- C54 TiSi2(001)/C/C54 TiSi2(001) stack with an interfacial C coverage of 3.4 atoms/nm², bottom layer first, close-packed atomic rows parallel, lattice parameters ordered a < b < c: DFT-r2SCAN (remark: an idealized interface) q_Bader(C), interlayer average -2.68 e, smallest distance between an carbon atom and any silicon atom 1.85 Å, smallest distance between an carbon atom and any titanium atom 2.44 Å
- interface between Al- and Al2-terminated θ-CuAl2(110) slabs with 3.3 interfacial C atoms per nm², sequence from the lowest layer up, close-packed atomic rows parallel to each other: DFT-r2SCAN (remark: an idealized interface) q_Bader(C), interlayer average -3.03 e, smallest distance between an carbon atom and any aluminum atom 1.96 Å, smallest distance between an carbon atom and any copper atom 2.91 Å
- the MnP-type NiSi(010) / 7 C atoms per nm² / MnP-type NiSi(010) junction, listed from the bottom up, close-packed rows parallel: DFT-r2SCAN (remark: an idealized interface; a lower structure may exist) q_Bader(C), interlayer average -2.48 e, smallest distance between an carbon atom and any silicon atom 1.83 Å, smallest distance between an carbon atom and any nickel atom 1.95 Å